Computed values

formula & symmetry & theory & result \\
\hline
Zr6SiAs2 & P-62m & r²SCAN & average Bader charge of Zr 1.00 e; average Bader charge of Si -2.18 e; average Bader charge of As -1.90 e \\
Ta5Al4 & P63/mcm & r²SCAN & shortest Ta–Al distance 2.62 Å; minimum Ta–Ta interatomic distance 2.72 Å \\